Simulation summary

formula	symmetry	case	method	lowest optical phonon at the zone centre (negative if imaginary) [cm⁻¹]
Mo$_{3}$Ru$_{3}$Al$_{5}$	Cm	-	PET-OMat-S (machine-learned potential)	83.30
GaBNP	P3m1	at 5 GPa	PET-OMAD-S+D3(BJ) (machine-learned potential)	145.2